Simulation summary

r2SCAN+rVV10 gives a Si atom (in SiH2; bonded to 2 H, and to 2 O of the surface) of reacted SiH2 (turned into H3OSi (with OH from the slab, on O)) on amorphous HfO₂ with a surface OH density of 6.7 nm⁻² (θ = 0.84 nm⁻²) (remark: one small patch, and a learned potential made the glass; other products may be lower) a shortest bond length Si-H of 1.47 Å, a longest bond length Si-H of 1.49 Å, a shortest bond length Si-O (to the surface) of 1.63 Å, a longest bond length Si-O (to the surface) of 1.66 Å and a height above the adsorbate-free surface's top heavy atom of -0.3 Å. r2SCAN+rVV10 gives a Si atom (bonded to 2 H and 2 I, and to O of the surface) of intact adsorbed SiH2I2 on hydroxylated wurtzite ZnO(0001), with 5.6 bridging OH per nm² (coverage 0.92 per nm²) (remark: the slab has an unscreened polarization field; at best metastable, as a reacted form is lower; a bond of the surface opens) a shortest bond length Si-H of 1.47 Å, a longest bond length Si-H of 1.50 Å, a shortest bond length Si-I of 2.57 Å, a longest bond length Si-I of 2.80 Å, a bond length Si-O (to the surface) of 1.73 Å and a height above the adsorbate-free surface's top heavy atom of 1.7 Å. r2SCAN+rVV10 gives a Si atom (in C8H23N2Si; bonded to 2 H and 2 N, and to 2 Ru of the surface) of reacted SiH2(NEt2)2 (turned into C8H23N2Si (with H from the slab, on Ru)) on Ru(0001), with a full layer of H in fcc hollows (coverage 0.63 per nm²) (remark: other products may be lower) a shortest bond length Si-H of 1.64 Å, a longest bond length Si-H of 1.70 Å, a shortest bond length Si-N of 1.72 Å, a longest bond length Si-N of 1.96 Å, a shortest bond length Si-Ru (to the surface) of 2.34 Å and a longest bond length Si-Ru (to the surface) of 2.44 Å. r2SCAN+rVV10 predicts that a Si atom (in H6NSi3; bonded to 2 H and N, and to N of the surface; Si-N 1.72 Å, Si-surface N 1.69 Å) of reacted trisilylamine (split into H6NSi3 (on N and Si) and 3 × H (on Si)) on adsorbate-free β-Si₃N₄(0001) (θ = 0.67 nm⁻²) (remark: the surface is metastable, as it has a lower form; other products may be lower) has a shortest bond length Si-H of 1.47 Å, a longest bond length Si-H of 1.66 Å and a height above the adsorbate-free surface's top heavy atom of 1.2 Å. r2SCAN+rVV10 predicts that a Si atom (bonded to 2 H and 2 N, and to O of the surface) of intact adsorbed SiH2(NHtBu)2 on clean monoclinic ZrO₂(-111) surface (θ = 0.75 nm⁻²) has a shortest bond length Si-H of 1.49 Å, a longest bond length Si-H of 1.68 Å, a shortest bond length Si-N of 1.79 Å, a longest bond length Si-N of 1.85 Å, a bond length Si-O (to the surface) of 1.73 Å and a height above the adsorbate-free surface's top heavy atom of 1.2 Å.